First-principles data

polar orthorhombic HfO2 (space group No. 29), Zr–Ti complex (Zr_Hf–Ti_Hf) by hybrid DFT (HSE06) -> binding energy (positive if they attract) (Ti_Hf(+1) + Zr_Hf(0) → Ti_Hf–Zr_Hf(+1)) 0.03 eV, binding energy (positive if they attract) (Ti_Hf(0) + Zr_Hf(0) → Ti_Hf–Zr_Hf(0)) 0.01 eV, binding energy (positive if they attract) (Ti_Hf(-1) + Zr_Hf(0) → Ti_Hf–Zr_Hf(-1)) 0.02 eV, binding energy (positive if they attract) (Ti_Hf(-2) + Zr_Hf(0) → Ti_Hf–Zr_Hf(-2)) 0.05 eV
baddeleyite (ZrO2), Si–La complex (Si_Zr–La_Zr) by PBE0 (remark: the host may rearrange around La_Zr–Si_Zr(+1)) -> binding energy (positive if they attract) (La_Zr(0) + Si_Zr(+1) → La_Zr–Si_Zr(+1)) 0.87 eV
HfZrO4 (space group Pc), Al on Hf's site next to Sc on Hf's site, an ordered alloy by hybrid DFT (HSE06) (remark: the host may rearrange around Al_Hf–Sc_Hf(+1); the host may rearrange around Al_Hf(+1); the host may rearrange around Sc_Hf(+1)) -> binding energy (positive if they attract) (Fermi level at the host's own trapped hole's level) 1.31 eV
α-Al2O3 (space group R-3c), F on O's site next to Hf on Al's site by hybrid DFT (HSE06) (remark: some electrons of F_O–Hf_Al(-4) may be the host's own; some electrons of Hf_Al(-2) may be the host's own) -> binding energy (positive if they attract) (Fermi level at the conduction band's bottom) 2.85 eV